First-principles data

* orthorhombic Cs2HIRb2Te (space group Imm2, #44): PET-MAD-S 1.6+D3(BJ) (machine-learned potential) bulk modulus K 12 GPa